Calculated properties

AM05 gives SrCaZn (space group P4/nmm) an E_form of -0.05 eV per atom.
HSE06 gives AgGa₂BiSe₂ (space group I4̄m2) (remark: doubtful: it includes the strain energy of another functional's geometry) an E_form of -0.32 eV per atom.
r²SCAN predicts that Pt₂Ge (space group I4/mmm) has an E_form of -0.44 eV per atom.
vdW-DF3-opt2 gives TiIrRhIn (space group I4̄m2) an E_form of -0.62 eV per atom.
PBEsol predicts that BaSrMgP2 (space group Cm) has an E_form of -1.04 eV per atom.
PET-OMAD-S (machine-learned potential) gives RhGe2 (space group I4/mcm) an E_form of -0.39 eV per atom.
PET-OMat-S (machine-learned potential) gives YTiHfIr₂ (space group I4̄m2) an E_form of -0.82 eV per atom.
r2SCAN+rVV10 predicts that Bi₂Br₄ICl (space group Cm) has an E_form of -1.03 eV per atom.